ωB97M-V/SMD//B3LYP-D4 with no outer waters run on [Ni(NO₃)₃(H₂O)₃]− in water, octahedral, triplet, ligand bound by 3 O; ligand, in any protonation state: nitrate finished: HOMO energy = -10.161 eV, LUMO energy (may be a diffuse state) = 0.689 eV, continuum solvation energy = -247.6 kJ/mol, dipole moment (about the center of mass) = 10.42 D
ωB97M-V/SMD//B3LYP-D4 with no outer waters run on [Si(C₄H₅O₆)(OH)₃] in water, tetrahedral, singlet, ligand bound by 1 alcohol O, protonated at alcohol O and carboxyl O ×2; ligand, in any protonation state: L-tartrate finished: HOMO energy = -10.634 eV, LUMO energy (may be a diffuse state) = 0.598 eV, continuum solvation energy = -110.8 kJ/mol, dipole moment = 7.23 D
ωB97M-V/SMD//B3LYP-D4 with no outer waters run on [Fe(NO₃)(H₂O)₅]⁺ cation in water, octahedral, quintet, ligand bound by 1 O; ligand, in any protonation state: nitrate finished: HOMO energy = -8.914 eV, LUMO energy (may be a diffuse state) = 0.409 eV, continuum solvation energy = -405.7 kJ/mol, dipole moment (about the center of mass) = 20.51 D
ωB97M-V/SMD//B3LYP-D4 with no outer waters run on [CdF₂(H₂O)₄] in water, distorted coordination octahedron, total spin 0 finished: HOMO energy = -11.049 eV, LUMO energy (may be a diffuse state) = 0.428 eV, continuum solvation energy = -217.3 kJ/mol, dipole moment = 14.34 D